First-principles data

- orthorhombic PbZrO3, cadmium-on-zirconium substitution: r²SCAN (remark: this charge state isn't settled) distance from the Cd atom to its nearest neighbour, O (charge 0) 2.20 Å, displacement of the Cd atom from the lattice site (charge 0) 0.17 Å, distance from the Cd atom to its nearest neighbour, O (charge -2) 2.19 Å, displacement of the Cd atom from the lattice site (charge -2) 0.12 Å
- YAG (Y3Al5O12), cadmium-on-yttrium substitution: HSE06 distance from the Cd atom to its nearest neighbour, O (charge 0) 2.30 Å, displacement of the Cd atom from the lattice site (charge 0) 0.02 Å, distance from the Cd atom to its nearest neighbour, O (charge -1) 2.34 Å, displacement of the Cd atom from the lattice site (charge -1) 0.00 Å
- ZrSiO4 in I41/amd, Cd on Si's site: r²SCAN (remark: this charge state isn't settled) distance from the Cd atom to its nearest neighbour, O (charge +3) 2.05 Å, displacement of the Cd atom from the lattice site (charge +3) 1.78 Å